First-principles data

According to MACE-MPA-0 (machine-learned potential), AgAuRe2O8 (I-4) (remark: doubtful: the cell and its end members may not have kept one structure) has a mixing enthalpy with respect to I41/a AgReO4 and I41/a AuReO4 of -1.994 meV atom⁻¹.